First-principles data

Q: What does harmonic transition-state theory on rev-vdW-DF2 give for the reaction SiCl4* → SiCl3* + Cl* on Ni/Si-terminated NiSi(111) precovered with 1.9 acac per nm² (1.54 nm² cell, acac: acetylacetonate) (remark: this method missed its lab check on clean surfaces' barriers; the barrier may be too low, as DFT didn't follow the whole path; may be too fast, as any rise to the separated fragments isn't counted)?
A: The log10 of the rate constant of the forward reaction in s⁻¹ at 200 °C is 4.9, the log10 of the rate constant of the forward reaction in s⁻¹ at 300 °C is 6.4, the log10 of the rate constant of the forward reaction in s⁻¹ at 400 °C is 7.4 and the log10 of the reactive sticking coefficient at 300 °C, neglecting site blocking by the layer is -5.2.

Task: estimate the harmonic transition-state theory on optB88-vdW//rev-vdW-DF2 result for the reaction PtF6* → PtF5* + F* on Si-terminated PtSi(011) (axes b < a < c) precovered with 5.1 F per nm² (1.58 nm² cell) (remark: the same calculation in rev-vdW-DF2 missed its lab check on clean surfaces' barriers; the surface itself rearranges; an adsorbed state may be short-lived; the barrier may be too high, as the path starts above the reactants' lowest state; the layer rearranges into a higher form than its reference, and a lower one may exist; a lower path, on which other bonds change too, may exist; may be too fast, as any rise to the separated fragments isn't counted; further bonds break past the saddle).
Answer: log10 of the rate constant of the forward reaction in s⁻¹ at 200 °C 9.2, log10 of the rate constant of the forward reaction in s⁻¹ at 300 °C 9.9 and log10 of the rate constant of the forward reaction in s⁻¹ at 400 °C 10.4

Task: estimate the harmonic transition-state theory on optB88-vdW//rev-vdW-DF2 result for the decomposition of SiHCl3* to SiCl3* + H* over silicon-terminated NbSi2(10-12) with preadsorbed chlorine (9.1 atoms/nm²) (1.53 nm² cell) (remark: the same calculation in rev-vdW-DF2 missed its lab check on clean surfaces' barriers; the surface itself rearranges; the layer rearranges into a lower form than its reference; an adsorbed state may be short-lived; the layer has a lower arrangement that the search missed; counts from the reactant's rearranged layer; the top may be too high, as its layer is in a higher form than the reactant's; the search may have missed a lower arrangement of the layer; may include a further rebuilding of the surface; may be too fast, as any rise to the separated fragments isn't counted).
Answer: log10 of the rate constant of the forward reaction in s⁻¹ at 200 °C -7.2, log10 of the rate constant of the forward reaction in s⁻¹ at 300 °C -3.8 and log10 of the rate constant of the forward reaction in s⁻¹ at 400 °C -1.4

Q: What does harmonic transition-state theory on rev-vdW-DF2 give for CCHCHCHCCHCHC(a) → CCHCHCCCHCHC(a) + H(a) on the Pt(111) facet (remark: this method missed its lab check on barriers)?
A: The log10 of the rate constant of the forward reaction in s⁻¹ at 200 °C is 7.1, the log10 of the rate constant of the forward reaction in s⁻¹ at 300 °C is 8.2, the log10 of the rate constant of the forward reaction in s⁻¹ at 400 °C is 9.0 and the base-10 logarithm of the per-site reverse rate constant in s⁻¹ at 300 °C and unit coverages is 6.8.